Computed values

formula, symmetry, system, functional, remark, theoretical smallest valence-to-conduction band gap at the same k-point [eV], experimental value
ordered Hf0.25Ti0.75O2, C2/m, "+1.5% shear, axes [100] and [010]", GFN1-xTB (tight binding), -, 1.406, -
PHF2, P2_12_12_1, -1.5% biaxial strain parallel to (001), HSE06@PBE, -, 4.131, -
ordered K0.5Na0.5MgAs, P4mm, -, GW (G₀W₀@LDA), -, 1.530, -
ordered Mg0.375Zn0.625O, Pm, "Pm ordered phase, 46% dissimilar pairs", RPBE, -, 1.728, -
ordered Sc0.5In0.5N, Pm, "uniaxial strain ∥ [100]: +3%, transverse dimensions constant", DFT-PBE, -, 1.464, -
BaB2ZrO6, R-3, +2% biaxial strain parallel to (0001), optB88-vdW, -, 4.045, -
LiTaO3, R-3c, +2% uniaxial strain along [0001], HSE06@PBE, "doubtful: the step to a band edge, which was taken from another method's bands, may not hold here", 5.227, unstrained LiTaO3 (R3c): smallest direct gap 4.9 eV (298 K)
SnGeO3, C2/m, +1.5% biaxial (001) strain at constant perpendicular cell length, rev-vdW-DF2, -, 1.210, -
TiSiC2, P6_3mc, -, DFT-PBE, -, 1.228, -
ordered W0.5Mo0.5S2, P-3m1, -, PBE0, -, 2.776, "W0.5Mo0.5S2 (alloy, P63/mmc): smallest direct gap 1.86 eV (300 K, A exciton transition energy, exciton binding not added)"
α-Ga2O3, R-3c, -1.5% biaxial strain in the (11-20) plane, DFT-PBE, -, 2.702, "unstrained Ga2O3 (corundum, R-3c): smallest direct gap 5.32 eV"
Li4SrSe2I2, P4/mmm, -, GW (G₀W₀@PBE), -, 3.851, -
BiSbSe3, C2, -, DFT-HSE06, -, 1.618, -
LiSbO2, P4mm, +1.6% uniaxial strain along [110], DFT (LDA), -, 1.604, -
Sc4InN5, I4/mmm, -, DFT-PBE, -, 0.238, -
Cu2InAlS4, P-3m1, -, DFT-r2SCAN, -, 1.556, -
AlIn4GaTe3Se3, -, "sheet, +1.5% biaxial strain in its plane", DFT-r2SCAN, -, 1.727, -
ordered Sn0.25Ge0.75O2, C2/m, -, HSE06@PBE, -, 2.604, -
Na2YAuF6, Fm-3m, -, DFT-PBE, -, 1.079, -
ordered Mg0.5Cd0.5S, P3m1, -, HSE06@PBE, -, 2.843, -
wurtzite SiGe, P63mc, +4.5% biaxial strain in the (0001) plane, PBE0, -, 0.956, -
NaSb2NbO6, P4mm, at 2 GPa, HSE06@PBE, -, 2.279, -
Tl4Au6S5, P31m, -, DFT-HSE06, -, 1.531, -
BePdF6, R-3, -1.2% biaxial strain parallel to (0001), DFT-r2SCAN, -, 1.874, -